Computed values

[Stillinger-Weber (force field)] CdTe2Zn (P-4m2), +2% [110] uniaxial strain: ΔE vs. the undeformed cell = 1.651 meV per atom, applied uniaxial stress (σ > 0 for tension) = 0.862 GPa
[PET-OMat-S (machine-learned potential)] V2InO6 (C2/m), +2.25% biaxial strain in the (001) plane: ΔE vs. the undeformed cell = 9.954 meV per atom, mean biaxial stress (tension positive) = 5.785 GPa
[r2SCAN] B4Mn2W (Immm), biaxially strained by +1.5% in the (010) plane (remark: doubtful): ΔE vs. the undeformed cell = 7.257 meV per atom, mean biaxial stress (tension positive) = 8.856 GPa
[PET-OMat-S (machine-learned potential)] As2BGa2P (Imm2), biaxially strained by +1% in the (001) plane: ΔE vs. the undeformed cell = 1.818 meV per atom, mean biaxial stress (tension positive) = 1.471 GPa
[Stillinger-Weber (force field)] Cd5Hg3S8 (P3m1), -0.8% biaxial strain in the (11-20) plane: ΔE vs. the undeformed cell = 1.255 meV per atom, mean biaxial stress (tension positive) = -1.010 GPa
[r2SCAN+rVV10] α-MoO3 (Pnma), +2.4% biaxial strain in the (010) plane: ΔE vs. the undeformed cell = 3.765 meV per atom, mean biaxial stress (tension positive) = 2.295 GPa
[GFN1-xTB (tight binding)] Ti3TaC3 (Cmcm), +1.6% biaxial strain in the (010) plane: ΔE vs. the undeformed cell = 7.668 meV per atom, mean biaxial stress (tension positive) = 7.018 GPa
[PET-MAD-S 1.6 (machine-learned potential)] AgCuF6 (P312), +2.4% shear, axes [1-100] and [0001]: ΔE vs. the undeformed cell = 0.367 meV per atom, shear stress component = 0.485 GPa
[PBEsol] hexagonal La2O3, uniaxial [11-20] strain of +2%, laterally clamped: ΔE vs. the undeformed cell = 3.854 meV per atom, applied uniaxial stress (σ > 0 for tension) = 4.087 GPa
[Stillinger-Weber (force field)] Cd5SSeTe3 (R3m), biaxially strained by +4.5% in the (0001) plane: ΔE vs. the undeformed cell = 34.43 meV per atom, mean biaxial stress (tension positive) = 3.807 GPa
[HSE06] CdGeMg (F-43m), +2.25% [111] uniaxial strain: ΔE vs. the undeformed cell = 2.857 meV per atom, applied uniaxial stress (σ > 0 for tension) = 2.075 GPa
[CHGNet 0.3.0 (machine-learned potential)] Ru5Si4Zr (P4/mmm), +3.38% shear, axes [001] and [100]: ΔE vs. the undeformed cell = 1.082 meV per atom, shear stress component = 0.843 GPa